DFT results

Sr3TaN3 (space group Cmcm); HSE06 hybrid DFT (remark: doubtful); m$_{h}$* (harmonic average over directions) 1.098 m_e
AgCs$_{5}$O$_{2}$Te (space group P4/mmm, #123); rMS-RPBEl (remark: doubtful); m$_{h}$* (harmonic average over directions) 1.783 m_e
Sn$_{2}$HfS$_{4}$Se$_{2}$ (space group C2/m, #12); r2SCAN+rVV10 (remark: doubtful); m$_{h}$* (harmonic average over directions) 0.517 m_e
MgCaP$_{2}$Se$_{6}$ (space group R3, #146), two-dimensional structure, layer count 1; vdW-DF-cx; m$_{h}$* (harmonic average over directions) 0.810 m_e
LaAgF4 (space group P4/mmm); SG4 (remark: doubtful); m$_{h}$* (harmonic average over directions) 8.023 m_e
Pb$_{2}$MgS$_{2}$Se (space group P3m1, #156); r2SCAN meta-GGA; m$_{h}$* (harmonic average over directions) 0.235 m_e
alpha-SnSe (space group Pnma), sheet, 1 layer; r2SCAN+rVV10; m$_{h}$* (harmonic average over directions) 0.190 m_e
Zn4Hf3SnO12 (space group P-1); LAK (remark: doubtful); m$_{h}$* (harmonic average over directions) 1.130 m_e
InScZn$_{2}$K$_{2}$Cl$_{12}$ (space group C2, #5); WC (remark: doubtful); m$_{h}$* (harmonic average over directions) 5.424 m_e
Tl2ZrCl4Br2 (space group C2/m); DFT (PBEsol); m$_{h}$* (harmonic average over directions) 1.365 m_e; isotropic shear modulus μ (Hill approximation) 2.90 GPa; Young's modulus E in the Hill approximation 8.01 GPa; Hill-averaged Poisson ratio 0.383; polycrystalline longitudinal sound velocity 1.737 km s⁻¹
Sn4PtS10 (space group C2/m), sheet, 1 layer; DFT-LDA; m$_{h}$* (harmonic average over directions) 0.653 m_e
BiBaK (space group P6$_{3}$/mmc, #194); r2SCAN meta-GGA; m$_{h}$* (harmonic average over directions) 0.131 m_e
Ga$_{2}$SeS (space group Imm2, #44), two-dimensional structure, layer count 1; r2SCAN meta-GGA (remark: doubtful); m$_{h}$* (harmonic average over directions) 3.116 m_e
Ga2BN3 (space group Amm2); rev-vdW-DF2; m$_{h}$* (harmonic average over directions) 2.836 m_e
AuAg$_{2}$Na$_{3}$C$_{6}$ (space group C2/m, #12); HSEsol; m$_{h}$* (harmonic average over directions) 0.822 m_e; isotropic shear modulus μ (Hill approximation) 21.94 GPa; Young's modulus E in the Hill approximation 56.46 GPa; frequency of the highest optical mode at Γ in the computed cell 2072 1/cm; enthalpy of mixing ΔH$_{mix}$ from the P4/mmm end members NaAgC$_{2}$ and NaAuC$_{2}$ -1.953 meV atom⁻¹; Hill-averaged Poisson ratio 0.287
WYN$_{3}$ (space group C2/m, #12); r2SCAN meta-GGA; m$_{h}$* (harmonic average over directions) 1.345 m_e
Ag3AlGa2S6 (space group P31m); DFT (PBEsol) (remark: doubtful); m$_{h}$* (harmonic average over directions) 0.550 m_e
Sn$_{5}$S$_{6}$ (space group C2/m, #12); optB86b-vdW (remark: doubtful: the gap is so narrow that the bands may be inverted); m$_{h}$* (harmonic average over directions) 0.429 m_e
In3GaScAlP6 (space group C2); DFT (PBEsol); m$_{h}$* (harmonic average over directions) 0.413 m_e; median ħω of optical transitions 3.737 eV; enthalpy of mixing ΔH$_{mix}$ from the C222 end members In$_{3}$GaAl$_{2}$P$_{6}$ and In$_{3}$GaSc$_{2}$P$_{6}$ 1.259 meV atom⁻¹
Lu$_{8}$O$_{8}$H$_{7}$F (space group R3m, #160); DFT (PBEsol); m$_{h}$* (harmonic average over directions) 1.093 m_e; isotropic shear modulus μ (Hill approximation) 62.47 GPa; Young's modulus E in the Hill approximation 161.4 GPa; frequency of the highest optical mode at Γ in the computed cell 1145 1/cm; enthalpy of mixing ΔH$_{mix}$ from the R$\bar{3}$m end members LuOF and LuOH 4.828 meV atom⁻¹; Hill-averaged Poisson ratio 0.292
HfGeO4 (space group P-421m); rSCAN; m$_{h}$* (harmonic average over directions) 1.933 m_e
V$_{5}$TaN$_{10}$ (space group Cm, #8); r2SCAN meta-GGA (remark: doubtful); m$_{h}$* (harmonic average over directions) 0.868 m_e
Bi$_{3}$Sr$_{3}$BaLiO$_{12}$ (space group R$\bar{3}$m, #166); HSE06 hybrid DFT (remark: doubtful); m$_{h}$* (harmonic average over directions) 1.309 m_e
lithium hafnium chloride (Li$_{2}$HfCl$_{6}$) (space group R$\bar{3}$, #148); r2SCAN+D3(BJ)-ATM; m$_{h}$* (harmonic average over directions) 1.580 m_e
PbRhZrLi (space group F$\bar{4}$3m, #216); DFT (PBEsol) (remark: doubtful); m$_{h}$* (harmonic average over directions) 0.916 m_e
YSc2In2N5 (space group I4/mmm); vdW-DF3-opt2; m$_{h}$* (harmonic average over directions) 0.325 m_e
Cu2Ga2TeS3 (space group C2); TASK; m$_{h}$* (harmonic average over directions) 0.434 m_e
Bi2Te3 (space group Pnma), sheet, 2 layers; r2SCAN+rVV10; m$_{h}$* (harmonic average over directions) 0.689 m_e
BiHg$_{6}$Ag$_{2}$SbO$_{12}$ (space group R$\bar{3}$, #148); DFT (PBEsol) (remark: doubtful: the gap is so narrow that the bands may be inverted); m$_{h}$* (harmonic average over directions) 1.512 m_e
CuKC$_{2}$ (space group P4/mmm, #123); HSE06 hybrid DFT; m$_{h}$* (harmonic average over directions) 1.049 m_e
PtSnTiS$_{6}$ (space group R3, #146); mTASK; m$_{h}$* (harmonic average over directions) 1.119 m_e
Cd$_{4}$Mg$_{2}$Te$_{3}$Se$_{3}$ (space group P1, #1); HSE06 hybrid DFT; m$_{h}$* (harmonic average over directions) 0.364 m_e; enthalpy of mixing ΔH$_{mix}$ from the Cc end members MgCd$_{2}$Te$_{3}$ and MgCd$_{2}$Se$_{3}$ 10.29 meV atom⁻¹